{"formula": "monoclinic ZrO2", "sg": "P2_1/c", "case": "Hf substituting for Zr (Hf_Zr)", "xc": "DD-RSH-CAM", "nearest-neighbour Hf–O distance, charge state 0 [angstrom]": 2.05, "displacement of Hf from the lattice site in charge state 0 [angstrom]": 0.00}